DFT results

Formula  System  Theory  Remark  Binding energy per atom against free atoms (positive if bound) [eV]
3-atom cobalt nucleus on the clean α-MoO3(010) surface  putative global minimum, unreacted with the surface  r²SCAN+rVV10  this method missed its lab check; may include a change of the surface itself; an atom lies within the surface  3.88